First-principles data

an isolated slab with 8 metal-atom layers built from bulk P21/c ZrO₂ in the (011) orientation (-3% in-plane biaxial strain, unpassivated) was studied in PBEsol on r²SCAN+rVV10 geometries (remark: not checked against measurements), where its specific surface energy (mean of both faces, relative to the equally strained crystal) equals 1.46 J/m², its energy difference ΔE relative to the undeformed monoclinic (P21/c) bulk crystal equals 460.9 meV per cation, its energy of the equally strained parent crystal relative to the unstrained bulk monoclinic (P21/c) phase equals 54.1 meV per cation and its vacuum-level difference ΔE_vac between the two sides (absolute value) equals 0.00 eV.
The (311) surface of PtAl2 (Fm-3m) (outer planes as cut: Al/Al/Pt/Al at depths of 0.0/0.9/1.3/1.8 Å) was studied in rev-vdW-DF2 (remark: not checked against measurements), where its specific surface energy (at mid-range chemical potentials) equals 1.56 J/m², its specific surface energy (Al-poor limit) equals 1.66 J/m² and its specific surface energy (Al-rich limit) equals 1.46 J/m².